H2* + F* → HF* + H* on the mixed aluminum–ruthenium-terminated (110) surface of RuAl
functional: optB88-vdW//rev-vdW-DF2
remark: the same calculation in rev-vdW-DF2 missed its lab check; DFT didn't follow the whole path; the saddle is mainly another motion than the bond's breaking
activation energy relative to the separately adsorbed reactants: 1.05 eV